Simulation summary

Q: What does MACE-MPA-0 (machine-learned potential) give for CdTe7Zn6 in R3m?
A: The elastic constant C44 is 15.81 GPa, the Poisson's ratio (Hill average) is 0.314, the longitudinal speed of sound in a polycrystal is 3.566 km/s, the transverse speed of sound in a polycrystal is 1.856 km/s and the elastic Debye temperature is 197.2 K.

Task: estimate the MACE-MPA-0 (machine-learned potential) result for LiLuSTe in P3m1.
Answer: elastic constant C44 11.12 GPa, Poisson's ratio (Hill average) 0.304, longitudinal speed of sound in a polycrystal 3.431 km/s, transverse speed of sound in a polycrystal 1.821 km/s and elastic Debye temperature 204.2 K

Task: estimate the SevenNet-l3i5 (machine-learned potential) result for Fe2PdPt in P4/mmm.
Answer: elastic constant C44 64.77 GPa, Poisson's ratio (Hill average) 0.367, longitudinal speed of sound in a polycrystal 4.503 km/s, transverse speed of sound in a polycrystal 2.065 km/s and elastic Debye temperature 287.7 K

Task: estimate the PET-OMat-S (machine-learned potential) result for Au2SnInSb in P3m1.
Answer: elastic constant C44 7.44 GPa, Poisson's ratio (Hill average) 0.470, longitudinal speed of sound in a polycrystal 2.544 km/s, transverse speed of sound in a polycrystal 0.605 km/s and elastic Debye temperature 70.14 K

Task: estimate the PET-OMAD-S (machine-learned potential) result for In2Al3As4P in R3m.
Answer: elastic constant C44 26.87 GPa, Poisson's ratio (Hill average) 0.293, Vickers hardness (empirical estimate) 4.630 GPa, longitudinal speed of sound in a polycrystal 4.898 km/s, transverse speed of sound in a polycrystal 2.650 km/s and elastic Debye temperature 303.6 K

Q: What does PBEsol give for Ga4SSb2Sn in I-42m?
A: The elastic constant C44 is 36.31 GPa, the Poisson's ratio (Hill average) is 0.262, the longitudinal speed of sound in a polycrystal is 4.115 km/s, the transverse speed of sound in a polycrystal is 2.337 km/s and the elastic Debye temperature is 259.1 K.

Task: estimate the HSE06 result for Ca2CdSi in Fm-3m.
Answer: elastic constant C44 33.15 GPa, Poisson's ratio (Hill average) 0.214, longitudinal speed of sound in a polycrystal 4.641 km/s, transverse speed of sound in a polycrystal 2.798 km/s and elastic Debye temperature 313.4 K

Task: estimate the HSE06 result for CuNiRhSc in F-43m.
Answer: elastic constant C44 77.38 GPa and Poisson's ratio (Hill average) 0.356

Task: estimate the PET-OMat-S (machine-learned potential) result for AlSbTi in P4/nmm.
Answer: elastic constant C44 44.74 GPa, Poisson's ratio (Hill average) 0.301, longitudinal speed of sound in a polycrystal 5.054 km/s, transverse speed of sound in a polycrystal 2.697 km/s and elastic Debye temperature 332.1 K

Task: estimate the SevenNet-0 (machine-learned potential) result for CdHg5S4Te2 in P3m1.
Answer: elastic constant C44 8.61 GPa, Poisson's ratio (Hill average) 0.390, longitudinal speed of sound in a polycrystal 2.776 km/s, transverse speed of sound in a polycrystal 1.180 km/s and elastic Debye temperature 127.9 K

Q: What does PET-MAD-S 1.6 (machine-learned potential) give for Al2LiLu3 in P4/mmm?
A: The elastic constant C44 is 44.23 GPa, the Poisson's ratio (Hill average) is 0.257, the longitudinal speed of sound in a polycrystal is 3.624 km/s, the transverse speed of sound in a polycrystal is 2.073 km/s and the elastic Debye temperature is 244.3 K.

Q: What does MACE-MPA-0 (machine-learned potential) give for LiLa2AuO2Te2 in P-4m2?
A: The elastic constant C44 is 19.76 GPa, the Poisson's ratio (Hill average) is 0.322, the longitudinal speed of sound in a polycrystal is 3.583 km/s, the transverse speed of sound in a polycrystal is 1.838 km/s and the elastic Debye temperature is 219.3 K.